Simulation summary

Compound	Symmetry	System	Method	Result
orthorhombic CoNi₃Cu₂Sn₂	Fmmm	at p = 3 GPa	GGA-PBEsol	volume 12.5 Å³/atom
trigonal ZrVInC	P3̄m1	-	GGA-PBEsol	lowest optical phonon at the zone centre (negative if imaginary) 64.77 cm⁻¹; resistivity from phonons at 300 K (in the basal plane) 34.88 μΩ cm; resistivity from phonons at 300 K (along c) 224.0 μΩ cm; electron-phonon coupling constant λ 0.559; electrons' mean free path at 300 K 4.629 nm